First-principles data

1. F segregant at the Σ11 (113)[1-10] STGB in fcc Cu, solute replacing Cu at 1.5 Å from the GB plane, coverage of 1 atom per 0.85 nm²: DFT-r2SCAN (remark: this method missed its lab check) segregation energy relative to a substitutional site in bulk Cu (negative = favorable segregation) -0.15 eV